DFT results

Formula & Functional & Remark & Excess energy of Mn on a substitutional site over the most favorable Mn configuration there [eV] & E(Mn_Ru + V_Ru pair) − E(most stable Mn state there) [eV] & Energy penalty for Mn as an interstitial or interstitialcy relative to its most stable state there [eV] \\
\hline
Mn diffusing along the (11-24)[1-100] STGB of hcp Ru & r2SCAN meta-GGA & this method missed its lab check & 0.00 & 1.24 & 0.74 \\